Calculated properties

* tetragonal Fe2Sr2OSe2F2(100) surface [I4/mmm, No. 139], 4.0 Å film: HSEsol ionization potential 5.15 eV
* monoclinic AlGa2BAs4(010) surface [Cm, No. 8], 7.7 Å film: HISS ionization potential 5.76 eV
* monoclinic ordered InP0.5As0.5(010) surface [Cm, No. 8], 10.6 Å film: GGA-PBEsol ionization potential 5.02 eV
* tetragonal CuCsBr3(100) surface [I4/mmm, No. 139], 14.6 Å film: LDA ionization potential 5.99 eV
* rhombohedral VSe2H [R3m, No. 160], atomically thin sheet, 1 layer: r²SCAN ionization potential 6.10 eV
* orthorhombic KO(110) surface [Cmce, No. 64], 4.8 Å film: LDA ionization potential 2.29 eV
* BiInSb2Se6 [Cm], sheet, 1 layer: SCAN+rVV10 (remark: doubtful) ionization potential 5.61 eV
* monoclinic Ba4PoI4(110) surface [C2/m, No. 12], 9.2 Å film: HSE ionization potential 2.64 eV